DFT results

BaO, (101̄0)-oriented film, thickness ≈ 8 Å by SCAN+rVV10 → electron affinity (EA) 0.96 eV
triclinic Al₄Ga₂AsP₅ (#1) by hybrid DFT (HSE06) (remark: doubtful: it includes the strain energy of another functional's geometry) → mixing enthalpy with respect to R3 Ga₆AsP₅ and R3 Al₆AsP₅ 2.856 meV atom⁻¹
RhAg2F8 (C2/m), (100) surface, 9.6 Å film by AM05 → workfunction 7.08 eV
Ti6Ni7 (R-3m) by DFT-PBEsol → elastic stiffness coefficient c33 309.0 GPa, elastic stiffness coefficient c44 66.03 GPa, Hill-averaged Poisson ratio 0.295, isotropic aggregate V_P 6.499 km/s, shear sound speed (polycrystalline) 3.502 km/s, elastic-constant Debye temperature T_D 498.2 K
cubic NaAg₃TiTe₄ (#215) by DFT (r2SCAN) → calculated largest E_g near the Fermi energy 1.261 eV, calculated energy gap between occupied and unoccupied states 1.261 eV
monoclinic YSc₄InN₆ (#6) by DFT (r2SCAN) → lattice parameter a 5.644 angstrom, unit-cell edge length b 3.254 angstrom, cell length c 7.934 angstrom
orthorhombic SrCu₂O₃ (#65), O-site C (6-fold site), 8.33% C-doped by PBEsol+DMFT → long-time d-shell moment in the paramagnet (maximum over sites) 0.707 Bohr magnetons, largest instantaneous d-electron local moment 0.929 Bohr magnetons
WAl5 (P6322), Ti substituting for Al (site 1 of 3), 1 in 40 by DFT (r2SCAN) → lattice parameter a 4.871 angstrom, cell length c 8.844 angstrom, average distance from the impurity site to the 12 nearest atoms 2.795 angstrom, ΔV_atom/V_atom 0.218 %